Crystal	Space group	Case	Theory	Result
bridgmanite (MgSiO3)	-	-	DFT-r2SCAN	root-mean-square displacement of Mg along one axis at 0 K 0.050 Å; root-mean-square displacement of Si along one axis at 0 K 0.038 Å; root-mean-square displacement of O along one axis at 0 K 0.048 Å
NiCo5S8	F-43m	-	DFT-r2SCAN	highest phonon frequency ω_max 404 cm^-1; average phonon frequency ⟨ω⟩ 265 cm^-1; Debye temperature from the mean phonon frequency 508 K; largest gap in the vibrational density of states (VDOS) 0 cm^-1; phonon zero-point energy EZP 49.3 meV per atom; isochoric specific heat capacity (298 K) 0.495 J/g·K
spinel Cu2GeO4	I4_1/amd	-	DFT-r2SCAN	thermal expansion coefficient along the a axis at 300 K 1.7 ×10⁻⁶ K⁻¹; axial thermal expansivity (1/b)(db/dT) at 300 K 1.7 ×10⁻⁶ K⁻¹; c-axis CTE at 300 K 22.0 ×10⁻⁶ K⁻¹
Sr3B2S6	C2/c	holes in the valence band	HSE06 + spin-orbit coupling	S at carrier concentration 1e+18 cm⁻³ and T = 300 K 638 μV/K; S at carrier concentration 1e+19 cm⁻³ and T = 300 K 440 μV/K; S at carrier concentration 1e+20 cm⁻³ and T = 300 K 242 μV/K; S at carrier concentration 1e+21 cm⁻³ and T = 300 K 54 μV/K
MnPtAsO6	C2/c	-	r2SCAN+U	As–O nearest-neighbor distance 1.81 Å; Pt–O nearest-neighbor distance 1.97 Å; Mn–O nearest-neighbor distance 1.99 Å
Mg2NiO3	P-3m1	-	r2SCAN+U	root-mean-square displacement of Mg along one axis at 298 K 0.063 Å; root-mean-square displacement of Ni along one axis at 298 K 0.058 Å; root-mean-square displacement of O along one axis at 298 K 0.064 Å
C7H6N4S	P-1	-	r2SCAN+rVV10	mean C on-site force constant 794 N/m; mean H on-site force constant 226 N/m; mean N on-site force constant 602 N/m; mean S on-site force constant 355 N/m
FeRuO4	P21/c	at 300 K	r2SCAN+U	lattice thermal conductivity 16 W/(m K); lattice thermal conductivity κ_pure of isotopically pure material 17 W/(m K); lattice thermal conductivity at a grain size of 100 nm 9.8 W/(m K); phonon thermal diffusivity Dph 5.6 mm²/s; CV per unit volume 2.94 MJ/(m³ K); heat-capacity-weighted mean anharmonic linewidth relative to frequency (%) 1.7